HZO (HfZrO4) (Pmmn), (010) slab, d_slab = 5.4 Å by DFT (PBE) → calculated E_gap 2.57 eV
wurtzite GaN (P63mc), (10-10) surface, 8.3 Å film by DFT (PBEsol) → calculated E_gap 1.64 eV [measured: bulk GaN (P63mc): band gap = 3.4 eV (bulk)]
CdHgSSe (R3m), (11-20) surface, 8.5 Å film by revPBE+D3(BJ) → calculated E_gap 1.10 eV
FeCoPt6Ni4 (I4/mmm) by r2SCAN meta-GGA → calculated E_gap 0.00 eV